DFT results

MS2 run on rhombohedral ordered K0.5Li0.5NbO3 (R32), pressurized to 12 GPa finished: computed band gap Eg = 2.30 eV
optB88-vdW run on YAlN2 (P3m1) finished: wavenumber of the lowest-lying optical phonon at the Brillouin zone centre (negative if imaginary) = 58.38 cm⁻¹
r²SCAN run on hexagonal RuBC (P-6m2) (remark: not the ground state) finished: near-Fermi-level density of states (DOS, window half-width ≈ 0.2 eV) = 0.453 states/eV per atom, average Fermi velocity = 5.142 10⁵ m/s, spin polarization around the Fermi energy = -28.92 %, maximum site-projected spin moment = 1.346 μ_B
DFT-LDA run on TaWS8 (P422) finished: near-Fermi-level density of states (DOS, window half-width ≈ 0.2 eV) = 0.231 states/eV per atom
GGA-PBE run on Ca2Mg2HfScGe4 (Amm2), +1.6% biaxial strain in the (001) plane, other dimensions held finished: near-Fermi-level density of states (DOS, window half-width ≈ 0.2 eV) = 0.347 states/eV per atom
GW (G0W0@PBE) run on rhombohedral GaScAl2O6 (R3) finished: computed smallest direct gap = 6.936 eV
GGA-PBEsol run on orthorhombic AuInSn (Amm2) finished: V/N = 23.9 Å^3/atom
PBE+D3(BJ) run on TaTi2SnSe8 (P2/m) finished: V/N = 22.5 Å^3/atom
GGA-PBE run on trigonal zinc germanium dinitride (ZnGeN2) (P3m1), +2.4% biaxial (10-10) strain at constant perpendicular cell length finished: energy difference ΔE with respect to the unstrained lattice = 13.60 meV/atom, average in-plane normal stress (+ tensile, − compressive) = 7.234 GPa
DFT-LDA run on tetragonal La2FeScO6 (P4/mmm), using the La2FeAlO6 cell parameters finished: near-Fermi-level density of states (DOS, window half-width ≈ 0.2 eV) = 0.304 states/eV per atom, spin polarization around the Fermi energy = -72.47 %, maximum site-projected spin moment = 1.430 μ_B
DFT-LDA run on monoclinic rubidium hydroxide (RbOH) (P2_1/m), (010) plane strained biaxially by +0.75% finished: computed smallest direct gap = 3.361 eV
MACE-MPA-0+D3(BJ) (machine-learned potential) run on trigonal ordered In0.25Ga0.75Te0.25Se0.75 (P3m1), sheared by +3.6% between the [1-100] and [11-20] axes finished: energy difference ΔE with respect to the unstrained lattice = 2.647 meV/atom, σ_shear = 0.873 GPa